First-principles data

## AuZn (space group Fd-3m)
r2SCAN results
lowest optical phonon at the zone centre (negative if imaginary): 93.14 cm⁻¹

## HfO3Pb (space group Pm-3m), on the lattice of PbTiO3
PBE results
remark: doubtful
lowest optical phonon at the zone centre (negative if imaginary): -133.5 cm⁻¹

## C3Si (space group P-4m2), +2% biaxial strain in the (001) plane, other dimensions held
RPBE results
lowest optical phonon at the zone centre (negative if imaginary): 470.4 cm⁻¹
mean electronic relative permittivity: 7.239

## N5Nb2Ti2Zr (space group R3m)
PET-MAD-S 1.6 (machine-learned potential) results
lowest optical phonon at the zone centre (negative if imaginary): 104.0 cm⁻¹